Ru (0001), bare, full inhibitor layer of thiophene (bound by thiophene → C4H4S*), 1.57 nm² periodic slab, molecular surface concentration 2.5 nm⁻² by r2SCAN+rVV10 (remark: a denser layer of further products may form) → average length of the C–Ru bonds anchoring the molecules to the surface 2.15 Å, average length of the S–Ru bonds anchoring the molecules to the surface 2.39 Å, Bader charge of the largest adsorbed moiety of a molecule, averaged over the molecules -0.89 e, inhibitor-induced change in the dipole moment of the cell, relative to the uninhibited surface, positive if its positive end points away from the surface 1.15 e Å